We ran PBEsol ΔSCF on r²SCAN+rVV10 geometries on a surface Ti atom (bonded to 6 O; 1.5 Å below the adsorbate-free surface's top heavy atom) beside intact adsorbed MoO2Cl2 on hydroxylated anatase TiO2(001) surface (4.7 terminal OH/nm²) (adsorbate coverage of 0.78 per nm²) (remark: its lab check passed, but had no case like this; the real surface's full reconstruction is left out; its calibration, in a metal, may not carry over; less sure for a transition metal in a compound) and found that its core-level Ti 2p3/2 binding energy (from the vacuum level of the adsorbate-free surface, calibrated to one measured line) is 462.90 eV.

We ran RPBE ΔSCF on r²SCAN+rVV10 geometries on a surface Ti atom (bonded to 5 N, and to N of the adsorbate; level with the adsorbate-free surface's top heavy atom; one of 3 alike) beside the adsorbed product of the step Ta(NtBu)(NEt2)3 → Ta(NtBu)(NEt2)2* + NEt2* on clean TiN(100) surface (adsorbate coverage of 0.86 per nm²) (remark: its lab check passed, but had no case like this; its calibration, in a metal, may not carry over; the product may have lower forms) and found that its core-level Ti 2p3/2 binding energy (from the Fermi level, calibrated to one measured line) is 454.88 eV.

We ran PBEsol ΔSCF on r²SCAN geometries on a Ti atom (bonded to 4 N at 2.05 to 2.13 Å and 2 O at 2.14 to 2.21 Å; bonded to the added N; in the electrode's outer plane that the polarization points towards) at N on O's site (1.5 Å outside the electrode's outer plane that the polarization points towards) in a stack of TiN(111)/o-Hf0.5Zr0.5O2/TiN(111) capacitor with 5.6 excess O atoms/nm² (remark: atoms' shifts narrowly missed their lab check; one small model of the interface; the oxide has a head-to-head domain wall) and found that its core-level Ti 2p3/2 binding energy (from the Fermi level, calibrated to one measured line) is 455.33 eV, its core-level Ti 2p binding-energy shift (relative to the mean line inside the electrode without the defect) is -0.26 eV, its initial-state part of the Ti 2p shift (relative to the mean line inside the electrode without the defect) is -0.17 eV and its final-state (screening) part of the Ti 2p shift (relative to the mean line inside the electrode without the defect) is -0.09 eV.

We ran r²SCAN ΔSCF on r²SCAN+rVV10 geometries on a surface Ti atom (bonded to 8 Si, and to C of the adsorbate; 0.1 Å below the adsorbate-free surface's top heavy atom; one of 2 alike) beside reacted CF2 (split into CF (on Si and Ti) and F (on Ti)) on bare (001) surface of C54-TiSi2 (adsorbate coverage of 0.64 per nm²) (remark: its lab check passed, but had no case like this; the thin slab distorts; the surface is metastable, as it has a lower form; its calibration, in a metal, may not carry over; other products may be lower) and found that its core-level Ti 2p3/2 binding energy (from the Fermi level, calibrated to one measured line) is 453.78 eV.